{"formula": "Mn3NSn", "sg": "P-4m2", "xc": "PBEsol", "total magnetic moment per atom [Bohr magnetons per atom]": 0.00, "experiment": "Mn3NSn (perovskite, Pm-3m): saturation moment per atom 0.396 μB (ferromagnetic, per Mn atom)"}